ZrNiBi (space group F-43m), platinum atom occupying a nickel lattice site, substitution level 1/8 by r2SCAN => substitutional energy -0.74 eV
CuSnSbSe3 (space group P21/m), neutral tin self-interstitial, 24-atom supercell, elemental reference states by PET-OMat-S (machine-learned potential) => formation enthalpy 0.69 eV
wurtzite-stannite Ag2HgSnSe4, tellurium atom occupying a silver lattice site, substitution level 1/8 by evGW0@r2SCAN => theoretical largest energy gap near the Fermi level 0.373 eV, theoretical HOMO-LUMO gap 0.373 eV
Sr2Mg6Zn3 (space group P-62m) by PBEsol => average DOS within approximately ±0.4 eV of the Fermi level 0.596 states/eV per atom
SrCaTe4(100) surface (space group P4/nbm), slab thickness = 6.8 Å by r2SCAN => E_vac − E_VBM 5.51 eV
BaMgGe(110) surface (space group P213), slab thickness = 15.3 Å by mBEEF (remark: doubtful: it includes the strain energy of another functional's geometry) => surface energy 0.57 J m-2
InGa7P5As3 (space group Cm), germanium atom occupying a gallium lattice site (site 6 of 7), 7.14% Ge doping by HSE06 (remark: doubtful) => theoretical largest energy gap near the Fermi level 0.916 eV
Ba2VS4 (space group I4/mmm) by r2SCAN+rVV10 => average DOS within approximately ±0.4 eV of the Fermi level 0.416 states/eV per atom, degree of spin polarisation around E_F 77.95 %, largest single-site spin moment (m_max) 1.155 μB
Cs2PdS2 (space group Immm), chlorine atom occupying a sulfur lattice site, substitution level 1/14 by PBEsol (remark: doubtful) => theoretical largest energy gap near the Fermi level 0.579 eV
Ni6Mn5Fe (space group C2/m) by MEAM (force field) => transverse acoustic velocity v_T in polycrystalline form 2.711 km/s, Debye temperature from elastic wave velocities 399.6 K
PtCoAl3 (space group P21/m) by PET-OMat-S (machine-learned potential) => cell volume per atom 15.0 Å^3/atom
6H-BaTiO3, scandium atom occupying a titanium lattice site (site 1 of 2), substitution level 1/6 by PBEsol (remark: doubtful) => cell spin magnetic moment 0.127 μB, largest single-site spin moment (m_max) 0.013 μB